Calculated properties

DFT-LDA gives ordered ZnSn0.5Si0.5P2 [I-4] a minimum optical phonon frequency ω_min at the Γ point (imaginary modes negative) of 88.42 cm^-1.
SevenNet-l3i5 (machine-learned potential) predicts that B2MoPt [Pnma] has a formation energy of -0.2 eV atom⁻¹.
SevenNet-0 (machine-learned potential) gives Pr2ZnSi [P4/mmm] a bulk modulus B of 53 GPa.
TM predicts that Ag3LaO4 [Pm-3n] has a formation energy of -1.2 eV atom⁻¹.
DFT (PBEsol) gives IrMgSn2 [Cmcm] (+1.5% [001] uniaxial strain) a mean atomic volume of 20 A^3/atom.
DFT (PBEsol) gives Ac2FeNaO6 [Fm-3m] (remark: not the ground state) a Hill-averaged shear modulus GH of 72.97 GPa, an isotropic Young's modulus in the Voigt–Reuss–Hill (VRH) scheme of 188.2 GPa, a stiffness matrix element C11 of 287.1 GPa, a stiffness matrix element C12 of 80.11 GPa, a stiffness matrix element C44 of 57.57 GPa and a largest atomic spin magnetic moment of 2.256 μ_B.
DFT (PBEsol) predicts that thortveitite-type magnesium pyroarsenate [C2/m] has a calculated E_gap of 3.2 eV.
r2SCAN meta-GGA gives Ba3ZnSe4 [R-3c] (-0.8% uniaxial strain along [0001]) an energy at which optical absorption first reaches 10 per micrometre of 3.068 eV, a reflectance R at λ = 589 nm of 18.54 %, a n(589 nm) of 2.512, an extinction coefficient at 589 nm of 0.000, a n(193 nm) of 2.104 and an extinction coefficient at 193 nm of 1.999.
GFN1-xTB (tight binding) predicts that Al5AsGaP5 [Pmm2] has a bulk modulus B of 69 GPa.
r2SCAN meta-GGA gives Al6Co2Cu3Ni [Pm] (+1.5% [001] uniaxial strain) a mean atomic volume of 12 A^3/atom.
DFT (PBEsol) predicts that CGaNbTa [Pm] has a formation energy of -0.6 eV atom⁻¹.
PET-MAD-S 1.6 (machine-learned potential) predicts that Hf5Al [P-62m] (remark: without LO-TO splitting) has a top zone-centre optical mode of 230 cm^-1.
DFT (PBEsol) predicts that Al2FeIr2MnTi2 [P-4m2] has a calculated E_gap of 0.0 eV.
r2SCAN meta-GGA gives FeGe2Mg6 [P-62m] (remark: doubtful: the run may have ended in a false, metastable or unconverged electronic or spin state) a largest atomic spin magnetic moment of 2.737 μ_B.
DFT-LDA predicts that Cu2Pt [P-3m1] has a bulk modulus B of 236 GPa.
r2SCAN+D3(BJ) predicts that hydrogen bromide [I4mm] has a ΔE relative to Cmc21 of 33.41 meV per atom.
DFT (PBEsol) predicts that MnRuRhGe [F-43m] (-3% biaxial strain in the (001) plane) has a local orbital moment on the most magnetic species of 0.032 μ_B, a strain energy of 22.86 meV per atom and an average of the two in-plane principal stresses (tension taken as positive) of -8.954 GPa.
DFT (PBEsol) gives FePd12Pt3 [P4/mmm] (under 10 GPa pressure) a N(E) within ~0.4 eV of EF of 1.361 states/eV per atom, a spin polarization P close to the Fermi level of -6.95 % and a largest atomic spin magnetic moment of 3.212 μ_B.
PBEsol+SOC predicts that CuMnO2 [P-1] has a magnetization M of 0.0 μ_B/atom.
PET-MAD-S 1.6+D3(BJ) (machine-learned potential) predicts that Al3As5BGa [R3m] (R3m configuration, 21% heteroatomic pairs) has a bulk modulus B of 78 GPa.
WC predicts that Al4PtRh3 [Im-3m] has a N(E) within ~0.2 eV of EF of 0.535 states/eV per atom.
MS2 predicts that Ag4BaY [F-43m] has a N(E) within ~0.2 eV of EF of 0.742 states/eV per atom.
HSE06 hybrid DFT gives MgPbSe2 [I-42d] a mean atomic volume of 33 A^3/atom.
DFT (PBEsol) predicts that MgZn4S4Te [I-4m2] (on the lattice of MgCd4S4Te) has a calculated smallest direct gap of 0.738 eV.
DFT (PBEsol) predicts that CrMo2N5W2 [P3m1] (-1.5% [0001] uniaxial strain) has a mean atomic volume of 10 A^3/atom.
PET-MAD-S 1.6 (machine-learned potential) predicts that Cd4PbS5 [I4/mmm] has a stiffness matrix element C44 of 29.98 GPa, a ν_VRH of 0.297, an aggregate compressional wave velocity VP of 4.248 km/s, a transverse sound velocity vt of the polycrystalline aggregate of 2.283 km/s and a Debye characteristic temperature from elastic data of 272.8 K.
PET-OMat-S (machine-learned potential) predicts that Fe3PtSi4 [R3] (remark: without LO-TO splitting) has a top zone-centre optical mode of 435 cm^-1.
MVS gives Au6CuPd [I4/mmm] a calculated E_gap of 0.0 eV.
HSE06 hybrid DFT gives wurtzite CdSe [P63mc] (+2.25% shear strain between [11-20] and [0001]) a conduction-band effective mass of 0.11 mₑ. In experiments on unstrained CdSe (wurtzite, P63mc), the electron mass is 0.13 m_e (300 K).
optB86b-vdW predicts that Pt2Se8TaV [P-1] has a magnetization M of 0.2 μ_B/atom.
PET-OMAD-S (machine-learned potential) gives Cs2GeClBr3 [Immm] (-3% biaxial strain in the (001) plane, other dimensions held) a strain energy of 11.33 meV per atom and an average of the two in-plane principal stresses (tension taken as positive) of -1.837 GPa.
r2SCAN meta-GGA gives CsYCdCl6 [P312] a stiffness matrix element C33 of 14.42 GPa, a stiffness matrix element C44 of 6.32 GPa, a ν_VRH of 0.340, an aggregate compressional wave velocity VP of 2.809 km/s, a transverse sound velocity vt of the polycrystalline aggregate of 1.385 km/s and a Debye characteristic temperature from elastic data of 141.1 K.